Computed values

Task: estimate the r2SCAN ΔSCF on r2SCAN+rVV10 geometries result for a C atom (in a molecule with no bond to the surface; bonded to 3 C and Ru; one of 2 alike) of intact adsorbed Ru(EtCp)2 on amorphous HfO2 with 6.7 OH per nm² (coverage 0.84 per nm²) (remark: not checked against measurements; one small patch, and a learned potential made the glass).
Answer: core-level C 1s binding-energy shift (relative to C bonded to 3 C and Ru in gaseous Ru(EtCp)2) -0.66 eV, initial-state part of the C 1s shift (relative to C bonded to 3 C and Ru in gaseous Ru(EtCp)2) 0.23 eV and final-state (screening) part of the C 1s shift (relative to C bonded to 3 C and Ru in gaseous Ru(EtCp)2) -0.89 eV

Q: What does PBEsol ΔSCF on r2SCAN+rVV10 geometries give for a C atom (in C16H41HfN4; bonded to 2 H, N and C; C-N 1.47 Å, C-C 1.53 Å) of reacted Hf(NEt2)4 (turned into C16H41HfN4 (with H from the slab, on O)) on a-Al2O3 with OH coverage of 7.2 nm⁻² (surface coverage 0.45 nm⁻²) (remark: not checked against measurements; one small patch, and a learned potential made the glass; the surface is metastable, as it has a lower form; other products may be lower)?
A: The core-level C 1s binding-energy shift (relative to C bonded to 2 H, N and C in gaseous Hf(NEt2)4, a mean over 8 such atoms) is -0.61 eV.

Q: What does r2SCAN ΔSCF on r2SCAN+rVV10 geometries give for a C atom (in C2H6N; bonded to 3 H and N; one of 2 alike) of the adsorbed product of the step Sn(NMe2)4 → Sn(NMe2)3* + NMe2* on bare TiN(100) (coverage 0.86 per nm²) (remark: not checked against measurements; the product may have lower forms; the hole is probably overscreened in this small cell)?
A: The work-function-corrected C 1s binding energy shift (adsorbate-free surface Φ added) from C bonded to 3 H and N in tetrakis(dimethylamido)tin(IV) vapour is -2.06 eV and the final-state (screening) part of the C 1s shift (relative to C bonded to 3 H and N in gaseous Sn(NMe2)4, after adding the adsorbate-free surface's work function) is -1.89 eV.

Q: What does PBEsol ΔSCF on r2SCAN geometries give for S on C's site next to interstitial H in C (space group Fd-3m) (charge -1, atom: C with 3 C at 1.45 to 1.54 Å and 1 S at 1.71 Å, 1.7 Å from the defect) (remark: such values missed their lab check; one k-point can split like atoms by about 0.3 eV)?
A: The EB(C 1s) − EB(C 1s, perfect crystal) is -2.22 eV.

Q: What does HSE06 ΔSCF on r2SCAN+rVV10 geometries give for a C atom (in C16H41HfN4; bonded to 2 H, N and C; one of 8 alike) of reacted Hf(NEt2)4 (turned into C16H41HfN4 (with H from the slab, on O)) on hydroxylated α-cristobalite SiO2(101) (single silanols, 4.9 OH/nm²) (surface coverage 0.61 nm⁻²) (remark: not checked against measurements; other products may be lower)?
A: The core-level C 1s binding-energy shift (relative to C bonded to 2 H, N and C in gaseous Hf(NEt2)4, a mean over 8 such atoms) is -0.29 eV.

Task: estimate the PBEsol ΔSCF on r2SCAN+rVV10 geometries result for a C atom (in C12H21O2Ti; bonded to 3 C and Ti; one of 5 alike) of the adsorbed product of the step O-H* + Ti(C5Me5)(OMe)3 → O-Ti(C5Me5)(OMe)2* + MeOH on hydroxylated anatase TiO2(001) at a terminal OH coverage of 4.7 nm⁻² (surface coverage 0.78 nm⁻²) (remark: not checked against measurements; the real surface's full reconstruction is left out; the product may have lower forms).
Answer: core-level C 1s binding-energy shift (relative to C bonded to 3 C and Ti in gaseous Ti(C5Me5)(OMe)3) 0.17 eV

Task: estimate the RPBE ΔSCF on r2SCAN+rVV10 geometries result for a C atom (in C9H21O3Ti; bonded to 3 H and C; one of 6 alike) of reacted Ti(OiPr)4 (split into C9H21O3Ti (on Mo and O) and C3H7O (on Mo)) on half-monolayer (2×1) phase of O in triply coordinated sites on Mo(110) (surface coverage 0.55 nm⁻²) (remark: not checked against measurements; other products may be lower).
Answer: core-level C 1s binding-energy shift (relative to C bonded to 3 H and C in gaseous Ti(OiPr)4, after adding the adsorbate-free surface's work function) -0.46 eV

Task: estimate the PBEsol ΔSCF on r2SCAN+rVV10 geometries result for a C atom (bonded to N and 3 C; one of 2 alike) of intact adsorbed Mo(NtBu)2(NMe2)2 on pristine copper (111) substrate (surface coverage 0.67 nm⁻²) (remark: not checked against measurements).
Answer: core-level C 1s binding-energy shift (relative to C bonded to N and 3 C in gaseous Mo(NtBu)2(NMe2)2, after adding the adsorbate-free surface's work function) 0.08 eV

Q: What does HSE06 ΔSCF on r2SCAN+rVV10 geometries give for a C atom (bonded to H, 2 C and Hf) of intact adsorbed HfCp(NMe2)3 on bare β-Si3N4(0001) (coverage 0.67 per nm²) (remark: not checked against measurements; the surface is metastable, as it has a lower form; partly dissociated, with a bond stretched by over 18%; at best metastable, as a reacted form is lower; less sure, as electrons probably drifted into a level that the hole pulls down)?
A: The carbon 1s core-electron binding energy shift (ΔCEBE) relative to C bonded to H, 2 C and Hf in tris(dimethylamino)cyclopentadienyl hafnium vapor is -0.20 eV.

Q: What does RPBE ΔSCF on r2SCAN+rVV10 geometries give for a C atom (in C7H9; bonded to H and 2 C, and to Ru of the surface; C-C 1.43 to 1.45 Å, C-surface Ru 2.23 Å; one of 3 alike) of the adsorbed product of the step Ru(EtCp)2 → Ru(EtCp)* + EtCp* on Ru(0001)-(2×2) with 0.25 ML of O in hcp sites (surface coverage 0.99 nm⁻²) (remark: not checked against measurements; the product may have lower forms)?
A: The core-level C 1s binding-energy shift (relative to C bonded to H, 2 C and Ru in gaseous Ru(EtCp)2, the lower in binding energy of 2 such, after adding the adsorbate-free surface's work function) is -0.56 eV.

Q: What does PBEsol ΔSCF on HSE06 geometries give for a C atom (bonded to 1 C at 1.56 Å and 3 Si at 1.90 to 1.95 Å; bonded to the added C; 1.1 Å into the 4H-SiC from the interface) at interstitial C (charge -1; spin moment 1 μB; 0.9 Å into the 4H-SiC from the interface) in a stack of SiO2 on 4H-SiC(1-100) (remark: atoms' shifts narrowly missed their lab check; one small model of the interface; the mean of any spin-split line; includes a wider rearrangement of the stack; atoms move off their sites)?
A: The ΔBE(C 1s) vs. the interior average of defect-free 4H-SiC is 0.29 eV.

Q: What does PBEsol ΔSCF on r2SCAN+rVV10 geometries give for a C atom (in C5H7O2; bonded to 3 H and C; one of 2 alike) of reacted acetylacetone (enol) (split into C5H7O2 (on Zr) and H (on O)) on hydroxylated (-111) face of monoclinic-phase ZrO2 bearing 4.5 bridging OH groups per square nanometer (surface coverage 0.75 nm⁻²) (remark: not checked against measurements; other products may be lower)?
A: The C 1s core-level shift relative to C bonded to 3 H and C in gas-phase Hacac, averaged over 2 such atoms is -1.26 eV.